DFT results

Ba2YGaTe5 (Cmc21) by HSE06 with spin-orbit coupling → CBM k-linear spin-splitting strength (HSE06+SOC) 0.69 eV Å, overall uniaxial spin fraction at the conduction band minimum in HSE06 93 %, HSE06 lowest direct band gap minus fundamental band gap, both including spin–orbit coupling 0.00 eV, overall uniaxial spin fraction at the valence band maximum in HSE06 51 %, HSE06 VBM valley splitting 0.000 meV, HSE06 Rashba fraction of the CBM spin texture 75 %
TlTeS (P1) by HSE06 with spin-orbit coupling → CBM k-linear spin-splitting strength (HSE06+SOC) 0.35 eV Å, overall uniaxial spin fraction at the conduction band minimum in HSE06 63 %, HSE06 lowest direct band gap minus fundamental band gap, both including spin–orbit coupling 0.02 eV, overall uniaxial spin fraction at the valence band maximum in HSE06 99 %, HSE06 VBM valley splitting 0.000 meV, HSE06 Rashba fraction of the CBM spin texture 26 %